First-principles data

At the r2SCAN with HSE06 band edges level, Mg replacing Cu (MgCu) in AgCuS (space group Pnma) (remark: further charges may be stable) shows a transition level above valence band (+1/-1) of 1.08 eV and a transition level below conduction band (+1/-1) of 0.14 eV.
According to hybrid DFT (HSE06), F replacing Te (FTe) in BiInTe2 (space group R3m) (crystallographic site 3a located at 0, 0, 0.59) (remark: The perfect crystal gains by a distortion that a defect or a carrier set off in another calculation, so it is probably unstable at 0 K, and these numbers are for the undistorted form) has a transition level above valence band (0/-1) of 0.00 eV and a transition level below conduction band (0/-1) of 0.15 eV.
According to DD-RSH-CAM, interstitial H in SrSc2(SeO3)4 (space group P-1) has a transition level above valence band (+1/-1) of 4.50 eV and a transition level below conduction band (+1/-1) of 2.93 eV.
According to r2SCAN with HSE06 band edges, Be replacing In (BeIn) in bixbyite In2O3 (Wyckoff position 24d at (0.28, 0, 0.25)) has a transition level above valence band (+3/+2) of 0.45 eV, a transition level below conduction band (+3/+2) of 2.15 eV, a transition level above valence band (+2/+1) of 0.87 eV, a transition level below conduction band (+2/+1) of 1.73 eV, a transition level above valence band (+1/0) of 1.35 eV and a transition level below conduction band (+1/0) of 1.24 eV.
At the PBE0 level, F on O's site next to Ti on Al's site in alpha-Al2O3 (space group R-3c) shows a transition level above valence band (+2/+1) of 3.85 eV, a transition level above valence band (+1/0) of 5.87 eV and a transition level above valence band (0/-2) of 7.91 eV.
According to DD-RSH-CAM, a H interstitial (H(i)) in La2Si2O7 (space group P1) has a transition level above valence band (+1/-1) of 5.68 eV and a transition level below conduction band (+1/-1) of 2.19 eV.
According to hybrid DFT (HSE06), F on O's site in wolframite-type ScNbO4 (space group P2/c) (site 4g at 0.28 0.39 0.06) has a transition level above valence band (+1/0) of 4.34 eV and a transition level below conduction band (+1/0) of 0.87 eV.
At the hybrid DFT (HSE06) level, a missing Se atom (VSe) in Bi4GeSe7 (space group P-3m1) (Wyckoff position 2d (1/3, 2/3, 0.65)) (remark: By its imaginary polar vibration the perfect crystal would distort at 0 K, and these numbers are for the undistorted form) shows a transition level above valence band (+2/0) of 0.67 eV and a transition level below conduction band (+2/0) of 0.19 eV.
At the DD-RSH-CAM level, N vacancy in ScAlN2 (space group Pmc21) (site 2a at 0 0.18 0.56) shows a transition level above valence band (0/-1) of 3.58 eV, a transition level below conduction band (0/-1) of 1.11 eV, a transition level above valence band (-1/-2) of 4.69 eV and a transition level below conduction band (-1/-2) of 0.01 eV.
At the r2SCAN+rVV10 with HSE06 band edges level, a H interstitial (H(i)) in Sb8Se3S9 (space group P-1) shows a transition level above valence band (+1/-1) of 1.10 eV and a transition level below conduction band (+1/-1) of 0.58 eV.
At the r2SCAN+rVV10 with HSE06 band edges level, a missing Ge atom (VGe) in Ag2HgGeTe2S2 (space group C2) shows a transition level above valence band (+2/0) of 0.37 eV, a transition level below conduction band (+2/0) of 0.49 eV, a transition level above valence band (0/-1) of 0.83 eV and a transition level below conduction band (0/-1) of 0.03 eV.
At the hybrid DFT (HSE06) level, Si on Ga's site in Sr2GaAlSe5 (space group Cmc21) (remark: further charges may be stable) shows a transition level above valence band (+1/-1) of 2.18 eV and a transition level below conduction band (+1/-1) of 0.09 eV.
According to r2SCAN with HSE06 band edges, a H interstitial (H(i)) in Ag2Zn3F8 (space group C2/m) has a transition level above valence band (+1/-1) of 2.90 eV and a transition level below conduction band (+1/-1) of 0.69 eV.
At the hybrid DFT (HSE06) level, Mg on V's site in α-Mg2V2O7 (space group P21/c) (site 4e at 0.36 0.74 0.03) (remark: further charges may be stable) shows a transition level above valence band (+2/+1) of 1.56 eV, a transition level below conduction band (+2/+1) of 3.23 eV, a transition level above valence band (+1/0) of 3.10 eV, a transition level below conduction band (+1/0) of 1.68 eV, a transition level above valence band (0/-1) of 3.22 eV and a transition level below conduction band (0/-1) of 1.56 eV.
At the r2SCAN+rVV10 with HSE06 band edges level, As replacing Se (AsSe) in BiAl2Se4 (space group P4/nnc) (remark: further charges may be stable) shows a transition level above valence band (0/-1) of 0.94 eV and a transition level below conduction band (0/-1) of 2.08 eV.
At the r2SCAN+rVV10 with HSE06 band edges level, a S antisite on the Ga site (SGa) in YGaS3 (space group Ama2) (remark: further charges may be stable) shows a transition level above valence band (+3/+1) of 0.63 eV, a transition level below conduction band (+3/+1) of 2.21 eV, a transition level above valence band (+1/0) of 0.74 eV, a transition level below conduction band (+1/0) of 2.10 eV, a transition level above valence band (0/-1) of 1.08 eV and a transition level below conduction band (0/-1) of 1.76 eV.
According to r2SCAN with HSE06 band edges, Sb replacing Sn (SbSn) in cubic SnO2 (space group Pa-3) has a transition level above valence band (+1/0) of 2.56 eV and a transition level below conduction band (+1/0) of 0.01 eV. As measured, SnO2 (P42/mnm) has a defect level below the conduction band of 35 meV (for Sb, donor).
At the hybrid DFT (HSE06) level, Al replacing Ti (AlTi) in Pb2Ti3O8 (space group C2/m) (crystallographic site 2a located at 0, 0, 0) shows a transition level above valence band (+1/-1) of 0.30 eV and a transition level below conduction band (+1/-1) of 2.51 eV.
According to hybrid DFT (HSE06), Al on La's site next to N on O's site in hexagonal La2O3 (space group P-3m1) has a transition level above valence band (+4/+2) of 1.94 eV, a transition level below conduction band (+4/+2) of 3.37 eV, a transition level above valence band (+2/-1) of 2.30 eV and a transition level below conduction band (+2/-1) of 3.00 eV.
At the r2SCAN with HSE06 band edges level, N replacing C (NC) in 24R-SiC (crystallographic site 3a located at 0, 0, 0.11) shows a transition level above valence band (+1/0) of 2.54 eV and a transition level below conduction band (+1/0) of 0.06 eV. In experiments on SiC (4H, P63mc), the defect level below the conduction band is 52 meV (for N, donor, h site). In experiments on SiC (6H, P63mc), the defect level below the conduction band is 0.125 eV (for N, donor, deeper sites, Hall effect).
At the hybrid DFT (HSE06) level, Si replacing Ga (SiGa) in Ga4Sb3As (space group I-42m) shows a transition level above valence band (+1/0) of 0.87 eV and a transition level below conduction band (+1/0) of 0.00 eV.
According to hybrid DFT (HSE06), S on O's site in Dy2O3 (space group Ia-3) (remark: further charges may be stable; 4f levels left out) has a transition level above valence band (+4/+2) of 1.05 eV, a transition level below conduction band (+4/+2) of 4.44 eV, a transition level above valence band (+2/0) of 1.73 eV, a transition level below conduction band (+2/0) of 3.76 eV, a transition level above valence band (0/-1) of 5.20 eV and a transition level below conduction band (0/-1) of 0.28 eV.
According to DD-RSH-CAM, Mg replacing Y (MgY) in M-YNbO4 has a transition level above valence band (+3/+2) of 1.00 eV and a transition level below conduction band (+3/+2) of 5.39 eV.
At the r2SCAN with HSE06 band edges level, Sb replacing Ge (SbGe) in BeCdGe2P4 (space group I-4) (site 2b, x/a = 0, y/b = 0, z/c = 0.5) shows a transition level above valence band (+1/0) of 1.11 eV, a transition level below conduction band (+1/0) of 0.61 eV, a transition level above valence band (0/-1) of 1.43 eV and a transition level below conduction band (0/-1) of 0.29 eV.